DFT results

BaSrTlTaO6 [F-43m] | r2SCAN+D3(BJ)-ATM | computed E_g: 3.21 eV
BiFeB2O6 [R-3], lattice fixed to that of YFeB2O6 | HSE06 | magnetic moment per atom: 0.50 μB/atom
WCu [P63/mmc] | r2SCAN | mass density: 13.69 g/cm3 | average nearest-neighbor distance: 2.476 Å | lattice parameter a: 3.753 Å | c-axis lattice parameter: 4.919 Å | avg. NN distance at the W site (6 neighbors): 2.491 Å
herzenbergite (tin monosulfide), -2.25% [010] uniaxial strain | LDA (remark: doubtful: it relaxed to a cell whose proportions differ from the given one's by over 8%) | lowest optical-branch frequency at the BZ center (negative for an imaginary mode): 40.37 cm-1